Compound; Space group; Case; Method; Remark; Result
wurtzite GaN with Ca on 4.17% of the cation sites and Zr on 4.17% of the cation sites; -; stress-free, one quasi-random Ga44Ca2Zr2N48 cell, single domain; r2SCAN+rVV10; not checked against measurements; "C11 327 GPa; C12 136 GPa; C13 107 GPa; C33 340 GPa; C44 87 GPa"
MeSO3H adsorbed on bare RuO2(110); -; coverage 0.85 per nm², reacted: split into CH3SO3 (on Ru) and H (on O), 1 O-H bond opened; r2SCAN+rVV10; "the slab's magnetism is unchecked; the slab's magnetism is probably much exaggerated"; "shortest O_ads–Ru_surf bond distance 2.08 Å; shortest H_ads–O_surf bond distance 0.97 Å; length of the shortest O-H···O H-bond, measured from the surface H atom to the acceptor 2.06 Å"
adsorbed RuH(PF3) on Ru(0001); -; -; rev-vdW-DF2; "a bond is so stretched that an adsorbate may be little more than its pieces; a ligand is bound by another atom than usual"; "minimum Ru(ads)-Ru(surf) bond distance 2.37 Å; smallest bond length between P of the adsorbate and Ru of the surface 2.17 Å; smallest bond length between H of the adsorbate and Ru of the surface 1.84 Å; r_max(F–P), adsorbate-internal bonds 1.66 Å; Ru-H bond length of the adsorbed species 1.72 Å"
H atom loss from gaseous SnH2(NH3) to form SnH(NH3); -; -; r2SCAN-D4//ωB97X-D3(BJ); not checked against measurements; D_0 2.69 eV
3C-SiC (F-43m) with Ga on 3.12% of the Si sites (1.5×10²¹ cm⁻³); -; periodic array of neutral dopants, at the undoped r2SCAN lattice, no spin-orbit coupling; LAK on r2SCAN geometries; not checked against measurements; Fermi energy below the valence band edge for jellium doping of the pure host to the same hole density 0.162 eV
otherwise H-covered GaN(0001); -; "reaction C2H5* → H* + C2H4(g) (β-hydride elimination; the group's β H atom goes to a surface Ga atom that is two bonds from its site) at two neighbouring top atoms (Ga-C2H5 and Ga-H), H on three top atoms in four, 1.05 nm² cell"; HSE06-D3(BJ)//r2SCAN+rVV10; not checked against measurements; "activation energy 1.15 eV; backward barrier from the adsorbed products 0.18 eV; energetic span δE, max(Ej − Ei) with state j after state i, desorption included 1.86 eV"
the reaction W((CH3)3CN)(N(CH3)2)2* → W(N(CH3)2)2* + (CH3)3CN* on W(110); -; -; rev-vdW-DF2; -; "breaking W-N bond distance at the TS 2.53 Å; ν_imag of the transition state (magnitude, slab frozen) 139 cm^-1; transition-state net Bader charge of the adsorbate -1.21 e; zero-point energy correction to the forward activation energy -0.01 eV"
amorphous Al2O3 on monolayer WSe2; -; model's 6 Al atoms bonded to six O in the amorphous Al2O3 in a stack; PBEsol on HSE06+D3(BJ) geometries; "atoms' shifts narrowly missed their lab check; one small model of the interface; the frozen core made Al's shifts 12% off in test molecules"; "average initial-state Al 2p core-level shift relative to the mean binding energy inside the amorphous Al2O3 0.22 eV; lowest initial-state Al 2p BE shift with respect to the average line position inside the a-Al2O3 -0.26 eV; maximum initial-state Al 2p core-level shift relative to the mean line inside the amorphous Al2O3 0.80 eV"
4H-SiC; P63mc, #186; Sn incorporated on the Si sublattice (Sn(Si)), 4H polytype, hexagonal (h) Si site, neutral, 1e20 defects/cm³; r2SCAN + T-matrix and Boltzmann transport; this method missed its lab check; "avg. phonon-defect scattering rate (ΔM only, f = 2 THz) 0.96 ns⁻¹; avg. phonon-defect scattering rate (ΔM only, f = 3 THz) 7.5 ns⁻¹; avg. phonon-defect scattering rate (ΔM only, f = 4 THz) 53 ns⁻¹; avg. phonon-defect scattering rate (ΔM only, f = 6 THz) 340 ns⁻¹; avg. phonon-defect scattering rate (ΔM only, f = 8 THz) 80 ns⁻¹; avg. phonon-defect scattering rate (ΔM only, f = 12 THz) 65 ns⁻¹"
the gas-phase reaction SiH2Cl2 → SiHCl2 + H; -; -; ωB97M(2)//PBE0-D3(BJ); not checked against measurements; ΔHr(T = 298 K) 386.2 kJ mol⁻¹
elementary step CpAl(CH3CH(CH2)CH3)2* → CpAl(CH3CH(CH2)CH3)* + CH3CH(CH2)CH3* over RhAl(110) with mixed Al/Rh termination; -; -; optB88-vdW//rev-vdW-DF2; the same calculation in rev-vdW-DF2 missed its lab check; "Ea from the adsorbed reactant 0.54 eV; saddle-point energy with respect to the gaseous reactant -1.93 eV"
hydroxylated α-cristobalite SiO2(101) (single silanols, 4.9 OH/nm²); -; "C atom (in C12H29HfO4; bonded to H, O and 2 C; C-O 1.46 Å, C-C 1.51 to 1.52 Å) of reacted Hf(OiPr)4 (turned into C12H29HfO4 (with H from the slab, on O)), coverage 0.61 per nm²"; r2SCAN ΔSCF on r2SCAN+rVV10 geometries; "not checked against measurements; other products may be lower"; "core-level C 1s binding-energy shift (relative to C bonded to H, O and 2 C in gaseous Hf(OiPr)4) 0.29 eV; initial-state part of the C 1s shift (relative to C bonded to H, O and 2 C in gaseous Hf(OiPr)4) 0.84 eV; final-state (screening) part of the C 1s shift (relative to C bonded to H, O and 2 C in gaseous Hf(OiPr)4) -0.55 eV"